When a Sn atom (in Cl2Sn; bonded to 2 Cl, and to Ru of the surface) of reacted SnCl4 (split into Cl2Sn (on Ru) and 2 × Cl (on Al and Ru)) on bare, unpassivated (110) RuAl (1.00 nm⁻² coverage) is calculated with r2SCAN on r2SCAN+rVV10 geometries (remark: other products may be lower), the ground-state q_Bader(Sn) is 1.05 e, the Bader charge of Sn with the core hole (hole charge included) is 0.97 e and the screening electrons gained by the adsorbate with the core hole (Bader count, which overstates charge transfer) is 1.01.
When a Si_Sn center in rutile SnO₂ [P4₂/mnm] (charge 0, atom: Sn with 6 O at 2.04 to 2.11 Å, 3.1 Å from the defect) is calculated with r²SCAN, the Sn Bader charge q (ground state) is 2.56 e and the Bader charge difference Δq of Sn (defective minus pristine crystal) is -0.02 e.
We ran r2SCAN on r2SCAN+rVV10 geometries on a Sn atom (in C4H13N2OSn; bonded to O and 2 N, and to O of the surface) of the adsorbed product of the step O-Sn(NMe2)3* + H2O → O-Sn(NMe2)2(OH)* + HNMe2 (earlier: Sn(NMe2)4 binds at O-H and loses NMe2 as HNMe2) on α-cristobalite SiO2(101) with 4.9 single silanols per nm² (coverage 0.61 per nm²) (remark: the product may have lower forms) and found that its ground-state q_Bader(Sn) is 2.24 e, its Bader charge of Sn with the core hole (hole charge included) is 2.48 e and its screening electrons gained by the adsorbate with the core hole (Bader count, which overstates charge transfer) is 0.18.